First-principles data

Crystal	Space group	Case	Method	Remark	Smallest-magnitude principal value of the ²⁷Al hyperfine tensor [MHz]	²⁷Al principal hyperfine constant Aii (middle in magnitude) [MHz]	Largest-magnitude principal component of A(²⁷Al) [MHz]
α-Al2O3	R-3c, no. 167	calcium-silicon pair (Ca_Al–Si_Al), charge +1, spin 1/2, about C1 symmetry, nucleus: Al with 6 O at 1.85 to 1.99 Å, 1.87 Å from the atom with the most spin	DFT-HSE06	the isotropic part lacks core polarization	-10.4	-12.4	-13.0